First-principles data

## Ti<sub>2</sub>CN in Pmmn, +1.6% strain along [100], no Poisson relaxation
DFT (PBEsol) results
mean distance to the closest neighbouring atom: 2.121 angstrom
minimum distance from N to its nearest neighbors: 2.123 angstrom
maximum first-shell N–neighbour separation r<sub>max</sub>: 2.158 angstrom

## Hg<sub>2</sub>AsF in R3m, at 10 gigapascals
DFT (PBE) results
calculated band gap E<sub>g</sub>: 0.00 eV